| formula | space group | functional | remark | enthalpy of formation [eV per atom] |
|---|---|---|---|---|
| Pt2GaSb | Pmn21 | PBE | doubtful: it includes the strain energy of another functional's geometry | -0.49 |
| cubic CsCuMoS<sub>4</sub> | F-43m | vdW-DF-cx | doubtful: it includes the strain energy of another functional's geometry | -0.63 |